DFT results

amorphous InGaZnO_x (In/Ga/Zn molar ratio 2/3/1), O atom (bonded to 1 In, 1 Ga and 1 Zn at 1.84 to 2.09 Å), melt-quench model no. 7, without defects by r²SCAN with semicore states (remark: such values missed their lab check; a learned potential made the glass) => quadrupole coupling C_Q of ¹⁷O 4.44 MHz
amorphous InGaZnO_x (In/Ga/Zn molar ratio 1/2/1), O atom (bonded to 1 In, 1 Ga and 2 Zn at 1.93 to 2.28 Å), melt-quench model no. 7, without defects by r²SCAN with semicore states (remark: such values missed their lab check; a learned potential made the glass) => quadrupole coupling C_Q of ¹⁷O 3.46 MHz
amorphous Ga-Zn oxide (Ga:Zn = 5:1), O atom (bonded to 3 Ga; 2.58 Å from the defect) at interstitial H (charge -1; as a hydroxyl; nearest metals Ga at 2.4 Å, Ga at 2.5 Å, Ga at 2.9 Å, Ga at 3.0 Å and Ga at 3.2 Å) by HSE06 on r²SCAN geometries (remark: such values missed their lab check; a learned potential made the glass; metals trap two of the electrons; includes a lasting rearrangement of the glass) => quadrupole coupling C_Q of ¹⁷O 3.39 MHz
amorphous indium gallium oxide with an atomic In:Ga ratio of 3:1, O atom (bonded to 3 In and 1 Ga; 4.00 Å from the defect) at interstitial H (charge -1; as H on metal; nearest metals Ga at 1.7 Å, In at 2.3 Å, Ga at 2.9 Å, Ga at 3.2 Å and In at 3.3 Å) by LAK on r²SCAN geometries (remark: such values missed their lab check; a learned potential made the glass; usually not the lowest form at this charge) => quadrupole coupling C_Q of ¹⁷O -2.45 MHz
amorphous InGaZnO4 of low density (5.24 g/cm³), O atom (bonded to 1 In and 2 Zn; 3.94 Å from the defect) at an O vacancy (charge +2; the missing O was bonded to 1 In, 1 Ga and 1 Zn; nearest metals Zn at 1.8 Å, In at 2.3 Å, Ga at 2.5 Å, Ga at 3.5 Å and In at 4.0 Å) by LAK on r²SCAN geometries (remark: such values missed their lab check; a learned potential made the glass; includes a lasting rearrangement of the glass) => quadrupole coupling C_Q of ¹⁷O 5.05 MHz
amorphous indium gallium oxide with an atomic In:Ga ratio of 1:5, O atom (bonded to 1 In and 2 Ga; 2.97 Å from the defect) at an O vacancy (charge +2; the missing O was bonded to 1 In and 2 Ga; nearest metals Ga at 2.1 Å, Ga at 2.4 Å, In at 2.5 Å, Ga at 3.6 Å and Ga at 3.6 Å) by HSE06 on r²SCAN geometries (remark: such values missed their lab check; a learned potential made the glass; includes a lasting rearrangement of the glass; the sign means little, as η is near 1) => quadrupole coupling C_Q of ¹⁷O 5.92 MHz
amorphous InGaZnO_x (In/Ga/Zn molar ratio 2/1/1), O atom (bonded to 1 In, 2 Ga and 1 Zn; 3.85 Å from the defect) at interstitial H (charge -1; as H on metal; nearest metals In at 1.8 Å, Ga at 1.9 Å, Ga at 2.7 Å, Ga at 3.2 Å and In at 3.2 Å) by LAK on r²SCAN geometries (remark: such values missed their lab check; a learned potential made the glass; the structure isn't a minimum in HSE06; usually not the lowest form at this charge; includes a lasting rearrangement of the glass) => quadrupole coupling C_Q of ¹⁷O 3.28 MHz
amorphous gallium zinc oxide with an atomic Ga:Zn ratio of 1:1, O atom (bonded to 1 Ga and 2 Zn; 2.71 Å from the defect) at an O vacancy with one H 3.9 Å away (charge -1; as H on metal; the missing O was bonded to 3 Ga; the metals nearest to the vacant site are Ga at 1.3 Å, Ga at 1.5 Å, Zn at 1.8 Å, Zn at 3.2 Å and Zn at 3.3 Å) by HSE06 on r²SCAN geometries (remark: such values missed their lab check; a learned potential made the glass; metals trap two of the electrons) => quadrupole coupling C_Q of ¹⁷O 4.80 MHz
amorphous gallium zinc oxide with an atomic Ga:Zn ratio of 1:2, O atom (bonded to 1 Ga and 3 Zn; 3.51 Å from the defect) at interstitial H (charge +1; as a hydroxyl; nearest metals Ga at 2.4 Å, Zn at 2.4 Å, Zn at 2.5 Å, Zn at 2.9 Å and Zn at 3.0 Å) by LAK on r²SCAN geometries (remark: such values missed their lab check; a learned potential made the glass; includes a lasting rearrangement of the glass) => quadrupole coupling C_Q of ¹⁷O 2.12 MHz
amorphous indium zinc oxide with an atomic In:Zn ratio of 5:1, O atom (bonded to 3 In and 1 Zn; 2.89 Å from the defect) at interstitial H (charge +1; as a hydroxyl; nearest metals Zn at 2.5 Å, Zn at 2.5 Å, In at 2.7 Å, In at 2.7 Å and In at 2.8 Å) by LAK on r²SCAN geometries (remark: such values missed their lab check; a learned potential made the glass) => quadrupole coupling C_Q of ¹⁷O -1.50 MHz
amorphous indium gallium oxide with an atomic In:Ga ratio of 1:2, O atom (bonded to 3 Ga at 1.86 to 1.91 Å), melt-quench model no. 3, without defects by r²SCAN with semicore states (remark: such values missed their lab check; a learned potential made the glass) => quadrupole coupling C_Q of ¹⁷O 4.41 MHz
amorphous indium zinc oxide with an atomic In:Zn ratio of 1:1, O atom (bonded to 2 In and 2 Zn; 3.86 Å from the defect) at interstitial H (charge +1; as a hydroxyl; nearest metals Zn at 2.3 Å, Zn at 2.3 Å, Zn at 2.6 Å, In at 2.6 Å and In at 2.8 Å) by HSE06 on r²SCAN geometries (remark: such values missed their lab check; a learned potential made the glass) => quadrupole coupling C_Q of ¹⁷O -2.03 MHz